Simulation summary

pristine CoSi$_2$(111) terminated by a complete Si–Co–Si triple layer, surface Co atom (bonded to 7 Si, and to S of the adsorbate; 0.7 Å below the adsorbate-free surface's top heavy atom) beside reacted COS (split into CO (on Co) and S (on Co and Si)), surface coverage 0.91 nm⁻² by PBEsol ΔSCF on r2SCAN+rVV10 geometries (remark: its lab check passed, but had no case like this; other products may be lower) => Co 2p3/2 relative binding energy (substrate line set to zero) -0.23 eV
Co(0001) (clean surface), surface Co atom (bonded to 9 Co, and to O of the adsorbate; 0.2 Å above the adsorbate-free surface's top heavy atom) beside intact adsorbed iPrOH, surface coverage 1.19 nm⁻² by RPBE ΔSCF on r2SCAN+rVV10 geometries (remark: about the mean of a spin-split line) => Co 2p3/2 relative binding energy (substrate line set to zero) -0.15 eV